First-principles data

monoclinic HfO<sub>2</sub> (space group P2<sub>1</sub>/c), lanthanum-copper pair (La<sub>Hf</sub>–Cu<sub>i</sub>), net magnetization 1 μB (q = +1), 0 μB (q = 0) by HISS (remark: one vibration describes it poorly; the host also self-traps holes; such barriers missed their lab check, and real ones can be far lower) -> Marcus barrier for valence-band hole capture by the 0 charge state 0.31 eV
β-Ga<sub>2</sub>O<sub>3</sub> (space group C2/m), titanium-vacancy pair (TiGa–VO), CN(Ga site) = 6 O at 2.00 Å on average, CN(O site) = 3 Ga at 1.87 Å on average, total moment 0 μ_B in the +1 charge state and 1 μ_B in the 0 charge state by HISS (remark: the pair isn't bound at some charges; such barriers missed their lab check, and real ones can be far lower) -> Marcus barrier height for electron trapping at the defect with charge +1 0.08 eV
GaN, zinc-vacancy pair (ZnGa–VGa), total magnetization (μB): 2 for q = 0, 3 for q = -1, metastable minimum for q = 0 by DD-r2SCAN (remark: the same atoms are lower as another defect; may be a broken-symmetry spin state; the spin is unsure; the carrier changes its orbital on the way; such barriers missed their lab check, and real ones can be far lower) -> Marcus barrier for valence-band hole capture by the -1 charge state 0.34 eV
A-La<sub>2</sub>O<sub>3</sub>, germanium incorporated on the lanthanum sublattice (GeLa), total magnetization (μB): 1 for q = 0, 0 for q = -1, metastable minimum for q = 0 by DFT-HSE06 (remark: one charge is never the lowest (negative U); the host also self-traps holes; such barriers missed their lab check, and real ones can be far lower) -> Marcus barrier for valence-band hole capture by the -1 charge state 0.23 eV
alpha-Al2O3 (space group R-3c), Mo on Al's site, net spin 1 μB at charge +2 and 2 μB at charge +1 by DFT-HSE06 (remark: such barriers missed their lab check, and real ones can be far lower) -> Marcus barrier for valence-band hole capture by the +1 charge state 0.24 eV
HfZrO<sub>4</sub> (space group Pc), lanthanum incorporated on the hafnium sublattice (LaHf), net magnetization 3 μB (q = +2), 2 μB (q = +1) by DFT-HSE06 (remark: the same atoms are lower as another defect; the spin is unsure; the host also self-traps holes; from an extrapolated curve; such barriers missed their lab check, and real ones can be far lower) -> Marcus barrier for valence-band hole capture by the +1 charge state 0.11 eV
Si, antimony-tellurium pair (SbSi–TeSi), net magnetization 0 μB (q = +1), 1 μB (q = 0) by DD-r2SCAN (remark: it has rearranged away from the named sites; depends on the cell's size; such barriers missed their lab check, and real ones can be far lower) -> Marcus barrier height for electron trapping at the defect with charge +1 0.09 eV
beta-Si<sub>3</sub>N<sub>4</sub>, aluminum-silicon pair (AlSi–SiN), 3-fold Si-coordinated N site, mean distance 1.73 Å, total magnetic moment 0 μB for q = 0 and 1 μB for q = -1, metastable configuration for q = -1 by DD-r2SCAN (remark: one charge is never the lowest (negative U); the pair isn't bound at some charges; other motions may carry the capture; such barriers missed their lab check, and real ones can be far lower) -> Marcus barrier for valence-band hole capture by the -1 charge state 2.10 eV
4H-SiC, aluminum-vacancy pair (AlSi–VSi), hk configuration on the Si sublattice, M = 1 μB (q = 0) and 2 μB (q = -1), metastable geometry in the 0 charge state by HISS (remark: the same atoms are lower as another defect; may be a broken-symmetry spin state; the spin is unsure; the pair isn't bound at some charges; such barriers missed their lab check, and real ones can be far lower) -> Marcus barrier for valence-band hole capture by the -1 charge state 0.06 eV
bixbyite In<sub>2</sub>O<sub>3</sub>, silver incorporated on the indium sublattice (AgIn), In site, CN = 6 (O), d<sub>avg</sub> = 2.18 Å, M = 0 μB (q = +2), 1 μB (q = +1) by DFT-HSE06 (remark: a lower electronic state was found; such barriers missed their lab check, and real ones can be far lower) -> Marcus barrier height for electron trapping at the defect with charge +2 0.39 eV
rutile (TiO<sub>2</sub>), rhenium incorporated on the titanium sublattice (ReTi), total magnetization (μB): 2 for q = +1, 3 for q = 0, metastable minimum for q = +1 by DFT-r2SCAN (remark: depends on the cell's size; the host also self-traps holes; such barriers missed their lab check, and real ones can be far lower) -> Marcus barrier for valence-band hole capture by the 0 charge state 0.50 eV